Simulation summary

We ran GGA-PBEsol on LiAgPbN₂ (P4̄m2, #115) and found that its lowest ω_opt(Γ) (< 0 if imaginary) is 25.48 cm⁻¹.
When Ca4PbO5 (I4) is calculated with SevenNet-0 (machine-learned potential), the lowest ω_opt(Γ) (< 0 if imaginary) is 80.37 cm⁻¹.
When Ir₁₂Co₂Ni (I4/m, #87) is calculated with PET-OMat-S (machine-learned potential), the lowest ω_opt(Γ) (< 0 if imaginary) is 109.3 cm⁻¹.
When SnZnSSe (R3m, #160) is calculated with DFT-LDA, the lowest ω_opt(Γ) (< 0 if imaginary) is 27.44 cm⁻¹.
We ran MACE-MPA-0 (machine-learned potential) on ordered In₀.₅Al₀.₅Sb₀.₂₅As₀.₇₅ (P3m1, #156) and found that its lowest ω_opt(Γ) (< 0 if imaginary) is 39.10 cm⁻¹.
We ran GGA-PBEsol on AgAu2InSb2 (P-4m2) and found that its lowest ω_opt(Γ) (< 0 if imaginary) is 19.91 cm⁻¹.
We ran SevenNet-l3i5 (machine-learned potential) on CrCo2PtN (P4/mmm) and found that its lowest ω_opt(Γ) (< 0 if imaginary) is -35.23 cm⁻¹.
We ran PET-OMat-S (machine-learned potential) on Fe2PtPd3Ni2 (Pmmm) and found that its lowest ω_opt(Γ) (< 0 if imaginary) is 86.20 cm⁻¹.
When MnCo2Zn (Fm-3m) is calculated with PET-OMat-S (machine-learned potential), the lowest ω_opt(Γ) (< 0 if imaginary) is 207.4 cm⁻¹.
We ran GGA-PBEsol on K₂CaH₄ (I4/mmm, #139) and found that its lowest ω_opt(Γ) (< 0 if imaginary) is 72.74 cm⁻¹, its orientationally averaged electronic relative permittivity εr,∞ is 3.025, its polarization-averaged long-wavelength refractive index is 1.739 and its signed birefringence (nε − nω) is -0.020.
When MnAlB (C2/m) is calculated with HSE, the lowest ω_opt(Γ) (< 0 if imaginary) is 273.4 cm⁻¹.
When TaCuAl (Imma, #74) is calculated with GGA-PBEsol, the lowest ω_opt(Γ) (< 0 if imaginary) is 113.5 cm⁻¹.
When Hg₂PoTe (P4/mmm, #123) is calculated with r²SCAN, the lowest ω_opt(Γ) (< 0 if imaginary) is 21.01 cm⁻¹.
We ran GGA-PBEsol on CsAgCdTe₂ (I4̄m2, #119) and found that its lowest ω_opt(Γ) (< 0 if imaginary) is 23.41 cm⁻¹, its optical absorption threshold at 10 per micron is 2.372 eV, its reflectance at 589 nm is 29.86 %, its optical constant n at 589 nm is 3.372, its optical constant k at λ = 589 nm is 0.337 and its optical constant n at 193 nm is 1.117.
We ran Stillinger-Weber (force field) on ordered Cd₀.₇₅Hg₀.₂₅S₀.₇₅Se₀.₂₅ (Amm2, #38) and found that its lowest ω_opt(Γ) (< 0 if imaginary) is 70.27 cm⁻¹.
When Zr6RuGa2 (P-62m) is calculated with SevenNet-l3i5 (machine-learned potential), the lowest ω_opt(Γ) (< 0 if imaginary) is 74.38 cm⁻¹.
When Zn7Se5Te2 (R3m) is calculated with Stillinger-Weber (force field), the lowest ω_opt(Γ) (< 0 if imaginary) is 27.98 cm⁻¹.
When AgCdF₃ (Pm3̄m, #221) is calculated with GGA-PBEsol, the lowest ω_opt(Γ) (< 0 if imaginary) is -127.6 cm⁻¹.
We ran MACE-MPA-0 (machine-learned potential) on In₂Al₃NSb₄ (R3m, #160) and found that its lowest ω_opt(Γ) (< 0 if imaginary) is -157.1 cm⁻¹.
We ran rVV10 on Ag₂IrBr₆ (R3̄, #148) and found that its lowest ω_opt(Γ) (< 0 if imaginary) is 32.26 cm⁻¹.
When CClN (R3m, #160) is calculated with PET-MAD-S 1.6+D3(BJ) (machine-learned potential), the lowest ω_opt(Γ) (< 0 if imaginary) is 122.3 cm⁻¹.
We ran PET-OMat-S (machine-learned potential) on MgPbBi₂ (P4/mmm, #123) and found that its lowest ω_opt(Γ) (< 0 if imaginary) is 19.89 cm⁻¹.
We ran PET-OMAD-S (machine-learned potential) on Cd₂Sn₂HgTe₅ (Cm, #8) and found that its lowest ω_opt(Γ) (< 0 if imaginary) is 27.86 cm⁻¹.
When AuGaF₅ (P4/n, #85) is calculated with rVV10, the lowest ω_opt(Γ) (< 0 if imaginary) is 19.62 cm⁻¹.
We ran SevenNet-0 (machine-learned potential) on copper(II) selenite (P2₁/m, #11) and found that its lowest ω_opt(Γ) (< 0 if imaginary) is -458.9 cm⁻¹.
We ran PET-OMat-S (machine-learned potential) on ScAgZrSe₄ (Imma, #74) and found that its lowest ω_opt(Γ) (< 0 if imaginary) is 46.73 cm⁻¹.
We ran MACE-MPA-0 (machine-learned potential) on ordered Zn₀.₅Cd₀.₅SiAs₂ (I4̄, #82) and found that its lowest ω_opt(Γ) (< 0 if imaginary) is 55.88 cm⁻¹.
When ordered In₀.₄Ga₀.₆P (Imm2, #44) is calculated with GGA-PBEsol, the lowest ω_opt(Γ) (< 0 if imaginary) is 59.20 cm⁻¹.
When Rb2Ag2HfO4 (C222) is calculated with GGA-PBEsol, the lowest ω_opt(Γ) (< 0 if imaginary) is -35.20 cm⁻¹.
We ran GGA-PBEsol on BaAl₂TiO₆ (R32, #155) and found that its lowest ω_opt(Γ) (< 0 if imaginary) is -322.3 cm⁻¹.
When a nanosheet of hafnium disulphide is calculated with GGA-PBEsol, the lowest ω_opt(Γ) (< 0 if imaginary) is 155.9 cm⁻¹.
When Pt₄Cu₃ (I4/mmm, #139) is calculated with PET-MAD-S 1.6 (machine-learned potential), the lowest ω_opt(Γ) (< 0 if imaginary) is 54.96 cm⁻¹.